Calculated properties

r²SCAN on HSE06 geometries run on monoclinic hafnium(IV) oxide, carbon–tin complex (CO–SnHf), charge -1, spin 1/2, on the O site with 4 Hf at a mean 2.20 Å, about C1 symmetry, nucleus: O with 3 Hf at 2.08 to 2.26 Å and 1 Sn at 2.34 Å, 2.71 Å from the atom with the most spin (remark: this charge is never the stable one; in a test radical the isotropic part was over 25% off the all-electron value) finished: isotropic ¹⁷O hyperfine coupling a = -15.6 MHz, axial ¹⁷O hyperfine coupling b (A∥ = a + 2b) = -4.47 MHz